r2SCAN predicts that Al2Mg (Fd-3m, #227) has a unscreened plasma energy of free electrons of 8.18 eV, a lowest plasmon of 14.17 eV, a plasmonic quality −ε1/ε2 at 633 nm of 1.3, a sunlight absorbed by an opaque piece of 15 %, a daylight through a 10 nm film of 10 % and a mean interband ε2 from 800 to 2500 nm of 69.